Simulation summary

Compound, Space group, System, Functional, Result
Cu2GaBS4, "I-4, tetragonal", -, PET-OMAD-S (machine-learned potential), cell volume per atom 15.9 Å^3/atom
alpha-quartz silicon dioxide, -, [0001] axis strained uniaxially by +1%, DFT (PBE), average transverse strain -0.152 %